Computed values

GGA-PBEsol run on orthorhombic IrPTe(001) surface (No. 61), 18.3 Å thin film finished: CBM depth below vacuum = 4.40 eV
GGA-PBEsol run on tetragonal TiAuAl (No. 107), lead incorporated on the aluminum sublattice, sublattice concentration 1/9 finished: D(E) averaged from about 0.4 eV below to about 0.4 eV above EF = 0.613 states/eV per atom
r2SCAN meta-GGA run on monoclinic Ta₆Nb₅ (No. 12), neutral niobium-on-tantalum antisite (site 1 of 3), 33-atom supercell finished: avg. 1NN radial relaxation around the defect (+ outward, − inward) = -0.009 Å, displacement d_max of the most displaced host atom = 0.020 Å
r2SCAN meta-GGA run on orthorhombic SrCa₃Rh₂Ag₂N₂ (No. 69) finished: aggregate shear-wave velocity VS = 2.704 km s⁻¹, Debye temperature (elastic) = 330.9 K
HSE06+D3(BJ) run on trigonal HfSn₃S₃Se₅ (No. 156), arsenic incorporated on the sulfur sublattice (site 3 of 3), sublattice concentration 1/9 finished: calculated largest spacing between adjacent energy levels near the Fermi level = 0.537 eV, calculated occupied-unoccupied gap = 0.000 eV
HSE06 hybrid DFT run on orthorhombic SbPS₄(110) surface (No. 20), 5.4 Å thin film finished: specific surface energy = -0.03 J/m^2
HSE06 hybrid DFT run on rock-salt InP (Fm-3m), Ge substituting for P, 1 in 16 finished: D(E) averaged from about 0.4 eV below to about 0.4 eV above EF = 0.370 states/eV per atom
PBEsol+D3(BJ) run on KRbSnI6 (Pc) finished: calculated band-gap energy = 0.80 eV